DFT results

compound  symmetry  theory  remark  formation energy from the elements [eV atom⁻¹]
C3Si3N8  Pm  PW91  doubtful: it includes the strain energy of another functional's geometry  -0.12
Co3PtNi4Si4  Pm  vdW-DF  doubtful: it includes the strain energy of another functional's geometry  -0.32
Ga4AlIn3P8  R3m  DFT-LDA  -  -0.33
trigonal ordered AlTe₀.₂₅Se₀.₂₅S₀.₅  P3m1  PBE+D3(BJ)  -  -0.64